Simulation summary

Q: What does mBEEF give for Sb substituting for P (next to 1 Al, 2 Ga and 1 In) in InGa4Al3P8 (P-42m) (1 in 16) (remark: doubtful: it includes the strain energy of another functional's geometry)?
A: The substitution energy is 1.15 eV.